Computed values

Within r2SCAN, Al4Zn2Sr3 (P-6m2) is found to have a ρλ product along the least favorable axis of 25.6 ×10⁻¹⁶ Ω m².
C11H17CdCl2N3 (P-1) was studied in r2SCAN+rVV10, where its average Bader charge of N equals -1.24 e, its average Bader charge of H equals 0.06 e, its average Bader charge of Cd equals 1.19 e, its average Bader charge of C equals 0.27 e and its average Bader charge of Cl equals -0.71 e.
Sr2ZnAl (P21/m) was studied in r2SCAN, where its plasma frequency ωp equals 3.09 eV, its rms electron group velocity at EF equals 4.73 ×10⁵ m/s, its resistivity–mean free path product (ρλ) equals 25.6 ×10⁻¹⁶ Ω m², its ħω_p,min equals 1.98 eV, its maximum plasma frequency equals 4.18 eV and its best-axis ρλ equals 14.3 ×10⁻¹⁶ Ω m².
Ir2RuYB (P4/mmm) was studied in r2SCAN, where its bare Drude plasma energy equals 4.36 eV, its lowest bare plasma energy over all polarisations equals 4.05 eV, its ħω of the lowest plasmon equals 13.82 eV, its solar absorptivity of the opaque material equals 50 %, its light transmittance τv of a 10 nm layer equals 21 % and its hyperbolic bandwidth equals 0.00 eV.